Simulation summary

crystal, symmetry, case, method, result
trigonal Pt4AgAu, P3m1, -, r²SCAN, incompressibility 212 GPa
orthorhombic Mg2GaGe2P5, C2221, -, r²SCAN, net magnetic moment μ 0.00 μB per atom
tetragonal CaNiAs, I41md, -, r2SCAN+rVV10, average volume per atom 18.8 Å^3/atom
zinc-blende GeC, F-43m, -, r2SCAN+rVV10, average volume per atom 11.8 Å^3/atom
LaLuB2O6, P21/c, -, r²SCAN, average volume per atom 11.5 Å^3/atom
orthorhombic Cr2Zr2TiO12, Pbcn, -, r²SCAN, volumetric mass density 3.01 g/cm³; formation energy with respect to competing phases 44 meV atom⁻¹; cohesive energy of the solid 6.03 eV atom⁻¹
tetragonal SnTe4, I41/a, -, r2SCAN+rVV10, net magnetic moment μ 0.00 μB per atom
(110) tetragonal MgMnGa2 surface, P4/mmm, -, r²SCAN, surface energy γ 0.89 J m-2
(211) cubic NaBa4B3N6 surface, Im-3m, -, r²SCAN, surface energy γ 0.74 J m-2
RaSnO3, P63/mmc, -, r²SCAN, average volume per atom 15.2 Å^3/atom
triclinic Na2LiGe3SeS5, P-1, -, HSEsol, net magnetic moment μ 0.00 μB per atom
KBaMgMn2As3, P4/nmm, -, r2SCAN+rVV10, weighted surface energy of the Wulff shape 0.44 J m-2; proportion of the equilibrium particle surface occupied by the dominant facet type 61 %; flatness of the Wulff construction 3.95; elongation of the equilibrium morphology 1; degree of sphericity of the equilibrium crystal habit 0.69; E_f of a 5 nm nanoparticle -0.798 eV atom⁻¹
rhombohedral TlIn(BO3)2, R-3, -, r²SCAN, r2SCAN electronic dielectric constant 3.89
orthorhombic ScIn2GaO6, Pna21, -, r²SCAN, average volume per atom 12.4 Å^3/atom
trigonal MgZrN2, P3m1, -, r²SCAN, incompressibility 176 GPa
orthorhombic IrAs2, Fdd2, "temperature: 300, doping: 20", r2SCAN's bands with HSE06's correction to the gap (with spin-orbit coupling), calculated bandgap including spin-orbit coupling (negative if the bands overlap) 0.91 eV